Calculated properties

According to r2SCAN with spin-orbit coupling, orthorhombic CuZnTeI (Pmm2) has a valence-band-edge spin splitting calculated with r²SCAN of 8 meV, an αR (VBM, r2SCAN) of 0.23 eV Å, a single-axis spin fraction at the valence band edge in r²SCAN of 75 %, a r2SCAN spin splitting at the conduction band minimum of 7 meV and a CBM Rashba splitting parameter calculated with r²SCAN of 0.44 eV Å.